Simulation summary

orthorhombic K$_2$CuMn$_2$(SH)S$_3$ in Pmc2$_1$ was studied in r2SCAN, where its largest atomic moment equals 3.96 μB, its magnetisation equals 0.00 T and its lead of parallel spins over the best other order equals -250 meV per magnetic atom.
monoclinic FeNbO$_2$F$_4$ in Pc was studied in r²SCAN+U+rVV10, where its largest atomic moment equals 4.05 μB, its magnetisation equals 0.00 T and its lead of parallel spins over the best other order equals -52 meV per magnetic atom.
Within r2SCAN, tetragonal MnCr$_2$VTe$_6$ (manganese chromium vanadium telluride) in I4$_1$/amd is found to have a largest atomic moment of 4.16 μB, a magnetisation of 0.50 T, a size of the spin polarisation at Fermi level of 99 % and a lead of parallel spins over the best other order of 48 meV per magnetic atom.
rhombohedral Ba$_3$Mn$_2$IrO$_9$ (barium manganese iridium oxide) in R$\bar{3}$m was studied in r²SCAN+U, where its largest atomic moment equals 2.63 μB and its magnetisation equals 0.00 T.
rhombohedral intermetallic La$_2$Fe$_{11}$Ir$_6$ in R$\bar{3}$m was studied in r2SCAN, where its largest atomic moment equals 3.13 μB, its magnetisation equals 1.37 T, its size of the spin polarisation at Fermi level equals 31 % and its lead of parallel spins over the best other order equals 128 meV per magnetic atom.
Within r2SCAN, tetragonal intermetallic Co$_8$Ir$_2$Pd$_9$Sn in P4/mmm (remark: the magnetic order is undecided) is found to have a largest atomic moment of 2.20 μB, a magnetisation of 0.00 T, a size of the spin polarisation at Fermi level of 0.00 % and a lead of parallel spins over the best other order of -4 meV per magnetic atom.
Within r²SCAN+U, tetragonal CuOsO$_3$ (copper osmium oxide) in I4$_1$22 is found to have a largest atomic moment of 0.87 μB, a magnetisation of 0.00 T, a size of the spin polarisation at Fermi level of 0.00 % and a lead of parallel spins over the best other order of -267 meV per magnetic atom.
Within r²SCAN+rVV10, rhombohedral Ba$_2$Hg$_6$ScCr$_3$Os$_4$O$_{24}$ in R$\bar{3}$ is found to have a largest atomic moment of 2.37 μB, a magnetisation of 0.07 T and a lead of parallel spins over the best other order of -119 meV per magnetic atom.
Within r2SCAN, orthorhombic Ca$_3$Fe$_2$B$_4$C$_4$AsP in Aea2 is found to have a largest atomic moment of 2.61 μB, a magnetisation of 0.00 T, a size of the spin polarisation at Fermi level of 0.00 % and a lead of parallel spins over the best other order of -278 meV per magnetic atom.
Within r²SCAN+U, monoclinic SrCuMn$_2$O$_5$ (strontium copper manganese oxide) in P2/c is found to have a largest atomic moment of 3.29 μB, a magnetisation of 0.00 T and a lead of parallel spins over the best other order of -33 meV per magnetic atom.
orthorhombic GeV$_2$O$_5$ in Fddd was studied in r²SCAN+U, where its largest atomic moment equals 1.49 μB, its magnetisation equals 0.00 T and its lead of parallel spins over the best other order equals -73 meV per magnetic atom.
Ga2TaSe5 in Pc was studied in r²SCAN+rVV10, where its largest atomic moment equals 0.39 μB, its magnetisation equals 0.00 T and its lead of parallel spins over the best other order equals -40 meV per magnetic atom.
Nd2FeIrO6 in P21/c was studied in r2SCAN (remark: 4f moments left out), where its largest atomic moment equals 3.78 μB, its magnetisation equals 0.00 T and its lead of parallel spins over the best other order equals -18.1 meV per magnetic atom.
orthorhombic GdNbSiN$_4$ in Pnma was studied in r2SCAN (remark: the magnetic order is undecided), where its largest atomic moment equals 6.88 μB, its magnetisation equals 0.00 T and its lead of parallel spins over the best other order equals 0.0 meV per magnetic atom.
Within r²SCAN+U, triclinic Ba$_2$NiPdO$_5$ (barium nickel palladium oxide) in P$\bar{1}$ is found to have a largest atomic moment of 0.89 μB, a magnetisation of 0.00 T and a lead of parallel spins over the best other order of -3 meV per magnetic atom.
Within r2SCAN, MnZr3N5 in Cm is found to have a largest atomic moment of 3.19 μB, a magnetisation of 0.00 T and a lead of parallel spins over the best other order of -2.2 meV per magnetic atom.
Within r²SCAN+U, CaCu3GeTc3O12 in R-3 is found to have a largest atomic moment of 1.49 μB, a magnetisation of 0.00 T and a lead of parallel spins over the best other order of -159.5 meV per magnetic atom.
rhombohedral BeMnO$_3$ (beryllium manganese oxide) in R$\bar{3}$ was studied in r²SCAN+U, where its largest atomic moment equals 2.57 μB, its magnetisation equals 0.00 T and its lead of parallel spins over the best other order equals -13 meV per magnetic atom.
cubic Mn$_3$Te$_4$ (manganese telluride) in P$\bar{4}$3m was studied in r2SCAN, where its largest atomic moment equals 4.24 μB, its magnetisation equals 0.67 T, its size of the spin polarisation at Fermi level equals 100 % and its lead of parallel spins over the best other order equals 61 meV per magnetic atom.
Within r2SCAN, trigonal Co$_3$Pt$_2$O$_7$ (cobalt platinum oxide) in P$\bar{3}$c1 is found to have a largest atomic moment of 0.48 μB, a magnetisation of 0.27 T, a size of the spin polarisation at Fermi level of 82 % and a lead of parallel spins over the best other order of 4 meV per magnetic atom.
tetragonal YThMn$_4$Ge$_4$ (yttrium thorium manganese germanide) in P4/mmm was studied in r2SCAN, where its largest atomic moment equals 3.55 μB, its magnetisation equals 0.00 T, its size of the spin polarisation at Fermi level equals 0.00 % and its lead of parallel spins over the best other order equals -95 meV per magnetic atom.
NiAs-type FeSb in P63/mmc was studied in r2SCAN, where its largest atomic moment equals 2.51 μB, its magnetisation equals 0.00 T, its size of the spin polarisation at Fermi level equals 0.00 % and its lead of parallel spins over the best other order equals -65.4 meV per magnetic atom.
BaMn3S4 in Pnma was studied in r2SCAN, where its largest atomic moment equals 4.25 μB, its magnetisation equals 0.00 T and its lead of parallel spins over the best other order equals -158 meV per magnetic atom.
triclinic Lu$_2$RuO$_6$ (lutetium ruthenium oxide) in P$\bar{1}$ was studied in HSE06, where its largest atomic moment equals 0.85 μB, its magnetisation equals 0.00 T and its lead of parallel spins over the best other order equals -58 meV per magnetic atom.
tetragonal intermetallic Mn$_3$Fe$_4$Co in I4/mmm was studied in r2SCAN (remark: the magnetic order is undecided), where its largest atomic moment equals 3.70 μB, its magnetisation equals 0.71 T and its size of the spin polarisation at Fermi level equals 85 %.
orthorhombic MnGa$_2$Si$_3$ (manganese gallium silicide) in Cmmm was studied in r2SCAN (remark: the magnetic order is undecided), where its largest atomic moment equals 3.37 μB, its magnetisation equals 0.12 T, its size of the spin polarisation at Fermi level equals 2 % and its lead of parallel spins over the best other order equals -17 meV per magnetic atom.
Within r2SCAN, tetragonal ScMn$_4$Si$_2$ (scandium manganese silicide) in P4$_2$/mnm is found to have a largest atomic moment of 3.02 μB, a magnetisation of 0.00 T, a size of the spin polarisation at Fermi level of 0.00 % and a lead of parallel spins over the best other order of -194 meV per magnetic atom.
cubic MgMo$_2$O$_4$ (magnesium molybdenum oxide) in Fd$\bar{3}$m was studied in r2SCAN, where its largest atomic moment equals 1.46 μB, its magnetisation equals 0.00 T and its lead of parallel spins over the best other order equals -474 meV per magnetic atom.
Within r2SCAN, monoclinic Fe$_3$N$_3$H$_2$ in Cm is found to have a largest atomic moment of 3.24 μB, a magnetisation of 0.00 T, a size of the spin polarisation at Fermi level of 0.00 % and a lead of parallel spins over the best other order of -297 meV per magnetic atom.
Within r2SCAN, tetragonal intermetallic Ti$_4$MnAl$_3$ in P4/mmm is found to have a largest atomic moment of 3.68 μB, a magnetisation of 0.01 T, a size of the spin polarisation at Fermi level of 30 % and a lead of parallel spins over the best other order of 75 meV per magnetic atom.
Mg6RuO8 in Fm-3m was studied in r2SCAN, where its largest atomic moment equals 1.15 μB and its magnetisation equals 0.00 T.
Within r²SCAN+U, tetragonal NaBa$_2$Fe$_3$O$_7$ (sodium barium iron oxide) in P$\bar{4}$2$_1$m is found to have a largest atomic moment of 3.76 μB, a magnetisation of 0.00 T and a lead of parallel spins over the best other order of -145 meV per magnetic atom.